Computed values

| Compound | Symmetry | Method | CBM effective mass [m0] |
|---|---|---|---|
| LaAsO3 | R3m | MS2 | 1.02 |
| monoclinic SnPbSi2O8 | P2/m, monoclinic | LDA | 0.27 |
| trigonal CdHgZn4S6 | P3m1, trigonal | r²SCAN | 0.18 |
| LiCuIn2Te2Se2 | Fmm2 | TASK | 0.24 |
| monoclinic SnZnS2 | C2, monoclinic | TM | 0.48 |
| tetragonal TaAsO5 | P4/nmm, tetragonal | r²SCAN | 0.89 |
| rhombohedral BaCa2Ta2O8 | R3m, rhombohedral | HSE06 | 0.45 |
| Ba3SSe2 | P-3m1 | PBEsol | 0.40 |